DFT results

With DFT (r2SCAN), we obtain for Mg3RhIn [Cmcm] a principal EFG component Vzz at the Rh site of 1.64 ×10²¹ V/m², an asymmetry parameter of the electric field gradient at Rh of 0.25, a principal EFG component Vzz at the In site of -23.1 ×10²¹ V/m², an asymmetry parameter of the electric field gradient at In of 0.25, an abs(CQ) for In of 431 MHz and a highest nuclear quadrupole resonance frequency of indium of 71.5 MHz.

With DFT (r2SCAN), we obtain for tetragonal Li2HgZrF8 [I-4] a ΔE_hull of 0.0 meV/atom, a cohesion energy of 4.54 eV/atom, a mass density of 5.42 g/cm³ and a formation energy with SOC of -3.173 eV/atom.

With DFT (r2SCAN), we obtain for monoclinic NiRuIr3 [P2_1/m] a net spin moment of 0.28 μB/atom.

With hybrid DFT (HSE06), we obtain for cubic NiRhCuGe [F-43m] a calculated band gap of 0.00 eV.